{"compound": "hafnium zirconium oxide HfZrO4", "space_group": "Cmmm, no. 65", "system": "barium-on-hafnium substitution", "method": "hybrid DFT (HSE06)", "remark": "this charge state isn't settled", "d_NN(Ba–O) at q = +2 [Å]": 2.37, "magnitude of the Ba displacement from its lattice site for defect charge +2 [Å]": 0.75, "d_NN(Ba–O) at q = +1 [Å]": 2.39, "magnitude of the Ba displacement from its lattice site for defect charge +1 [Å]": 1.03, "d_NN(Ba–O) at q = -2 [Å]": 2.39, "magnitude of the Ba displacement from its lattice site for defect charge -2 [Å]": 0.35}